Computed values

Within r2SCAN+rVV10, Cd2Pb2Sb3P [C2] is found to have a compression modulus of 44 GPa. Ba3 O6 V1 [P-1, #2] was studied in r2SCAN meta-GGA, where its calculated band-gap energy equals 0.00 eV. Within r2SCAN meta-GGA, Bi2 Hg1 O5 [Pbca, #61] is found to have a density of 9.46 g/cc, an E_hull (compound itself excluded from the hull) of 50 meV/atom and an E_coh per atom of 3.28 eV atom⁻¹. The (110) surface of Ca3ZnO [Pm-3m] was studied in r2SCAN meta-GGA, where its surface formation energy equals 0.73 J m⁻². Al1 Cu1 Dy1 [P-62m, #189] was studied in r2SCAN meta-GGA, where its shear modulus of elasticity equals 44 GPa and its Young's modulus equals 114 GPa. Within DFT (PBEsol), B2 Cr5 P1 [I4/mcm, #140] is found to have a shear modulus of elasticity of 159.8 GPa and a Young's modulus of 405 GPa. K4 P2 Zn1 [R-3m, #166] was studied in LAK, where its net magnetic moment μ equals 0.00 μB per atom. LaRh2B2 [Fddd] was studied in r2SCAN meta-GGA, where its V/N equals 15.1 Å^3/atom.